| compound | case | theory | remark | harmonic frequency [cm-1] |
|---|---|---|---|---|
| a-SiO2 terminated by OH at an areal density of 4.1 nm⁻² | band of the symmetric C-H stretch of CH2 bonded to C and N (the higher in wavenumber of 2 such; one mode per cell) at the reacting site before the step (O)2Hf(NEtMe)2* + H2O → (O)2Hf(NEtMe)(OH)* + HNEtMe (earlier: Hf(NEtMe)4 binds at O-H and loses NEtMe as HNEtMe, then the grafted group loses NEtMe as HNEtMe to another O-H), A_cell = 1.5 nm² | rev-vdW-DF2 | such values missed their lab check in r2SCAN+rVV10; one small patch, and a learned potential made the glass | 2896 |